{"compound": "β-lithium antimonide", "observed": "density 3.29 g/cm³ (β)", "method": "PBE", "density [g/cm³]": 3.37, "cohesion energy [eV atom⁻¹]": 2.52}
{"compound": "Rb3Au2", "space_group": "#127", "method": "r²SCAN", "density [g/cm³]": 5.36, "cohesion energy [eV atom⁻¹]": 2.07, "N(EF) [per eV per atom]": 0.41}
{"compound": "RbCrI3", "space_group": "P-1", "method": "r²SCAN+rVV10", "density [g/cm³]": 4.31, "cohesion energy [eV atom⁻¹]": 2.80}
{"compound": "Cs2ThI3Cl3", "space_group": "#4", "method": "r²SCAN", "density [g/cm³]": 4.03, "cohesion energy [eV atom⁻¹]": 3.73}